First-principles data

According to DFT-LDA, neutral Ge on the Sn site (Ge_Sn) in SnGe₆ [No. 166] (supercell size: 42 atoms) has a density of states within about 0.4 eV of the Fermi energy of 0.059 states/eV per atom.